With r²SCAN, we obtain for Ti4Cu3PtAl8 [I4/mmm] a ΔH_mix relative to TiCuAl2 (P4/mmm) and TiPtAl2 (P4/mmm) of -15.54 meV atom⁻¹.

Calculations on Ti2CuPtAl4 [P4/mmm] with r²SCAN yield a ΔH_mix relative to TiCuAl2 (P4/mmm) and TiPtAl2 (P4/mmm) of -32.21 meV atom⁻¹.